DFT results

compound; space group; system; theory; remark; result
hexagonal Ru (ruthenium); P63/mmc; Ru-site Mo at the energy barrier top for 1/3[-12-10] shear on (10-10); RPBE on r²SCAN geometries; "not checked against measurements; the reference site may not be converged"; segregation energy (on the site nearest the fault plane, negative if bound) -0.213 eV
hexagonal SiC (silicon carbide); P63mc; substitutional Ge on the C site at the (4,4) quadruple Shockley stacking fault on the (0001) plane, 4H polytype, Zhdanov numbers counted towards the Si face, charge 0; r²SCAN (VASP); not checked against measurements; segregation energy (on the site nearest the fault plane, negative if bound, from the bulk's cubic site) 0.001 eV